Computed values

SnPbGe4Si10 (Amm2) by PBEsol → hole mass (harmonic mean over directions) 0.137 m_e, shear modulus (Hill average) 50.67 GPa, Young's modulus (Hill average) 124.7 GPa, highest zone-centre vibration of the computed cell 481.5 cm⁻¹, median energy of the optical transitions 3.253 eV, energy of mixing from SnGe2Si5 and PbGe2Si5 in the I-42m structure 0.364 meV/atom
Cu2HgSiSeTe3(010) slab (Cm), 12.8 Å thick film by LDA (remark: doubtful: it includes the strain energy of another functional's geometry) → surface energy 0.57 J/m2